First-principles data

1. (100)-oriented tetragonal GdCuGa3 surface (space group No. 107), 8.2-Å-thick slab: r2SCAN WF 4.18 eV
2. Pt3Ag2 (space group P-3m1), (10-11) surface, 9.4 Å film: r2SCAN WF 4.90 eV
3. (11-20)-oriented trigonal Zr2O surface (space group No. 164), 8.2-Å-thick slab: HSE06 WF 2.82 eV
4. (100)-oriented tetragonal TaNbIn surface (space group No. 107), 6.9-Å-thick slab: N12 WF 3.29 eV
5. (10-10)-oriented hexagonal LaRuIn surface (space group No. 189), 6.4-Å-thick slab: r2SCAN+SOC WF 2.76 eV
6. (10-11)-oriented rhombohedral Cu2Sb3 surface (space group No. 167), 8.4-Å-thick slab: HSE06 WF 4.55 eV
7. Ta5Pd (space group P4/mmm), (110) surface, 7.0 Å film: PBEsol WF 4.68 eV
8. (110)-oriented tetragonal TiTa4Nb5 surface (space group No. 123), 9.3-Å-thick slab: HSE06 WF 4.83 eV
9. (110)-oriented orthorhombic BaIrIn2 surface (space group No. 63), 4.1-Å-thick slab: r2SCAN (remark: doubtful) WF 3.31 eV
10. (10-10)-oriented hexagonal Hf3Pt2NiAl3 surface (space group No. 189), 12.2-Å-thick slab: optPBE-vdW WF 4.25 eV
11. (110)-oriented tetragonal MoFe4 surface (space group No. 87), 4.5-Å-thick slab: PBEsol WF 4.24 eV
12. (100)-oriented orthorhombic IrAlO4 surface (space group No. 65), 6.2-Å-thick slab: r2SCAN WF 7.31 eV
13. (100)-oriented tetragonal MgTaGe surface (space group No. 129), 11.9-Å-thick slab: HSE06 WF 4.23 eV
14. (100)-oriented tetragonal MnCo4Ni4 surface (space group No. 139), 14.8-Å-thick slab: HSE12 (remark: doubtful) WF 3.91 eV
15. Ta2WTiC4, (100) film, about 9 Å thick: PBEsol WF 3.81 eV
16. (110)-oriented tetragonal Zr5Ru4Ni surface (space group No. 123), 9.1-Å-thick slab: LDA WF 3.89 eV
17. (100)-oriented monoclinic Pt3Au2Cu4 surface (space group No. 12), 16.0-Å-thick slab: HSE06 WF 4.73 eV
18. Ag2Zn3Ga2 (space group C2/m), (001) surface, 19.6 Å film: r2SCAN+SOC WF 4.47 eV
19. MnCo3 (space group R-3m), (0001) surface, 9.9 Å film: PBEsol WF 5.14 eV
20. (100)-oriented orthorhombic Hf3RhCo2 surface (space group No. 65), 9.0-Å-thick slab: r2SCAN WF 3.97 eV
21. (11-20)-oriented hexagonal HfPdNiAl surface (space group No. 187), 10.4-Å-thick slab: HISS WF 4.36 eV
22. (100)-oriented tetragonal BaZn2AlGe surface (space group No. 107), 6.7-Å-thick slab: LDA WF 3.15 eV
23. (101)-oriented tetragonal Pt2Ni3Al5 surface (space group No. 123), 8.7-Å-thick slab: r2SCAN+rVV10 WF 4.32 eV
24. V9Cu (space group Cmmm), (010) surface, 5.9 Å film: HSE06 WF 4.72 eV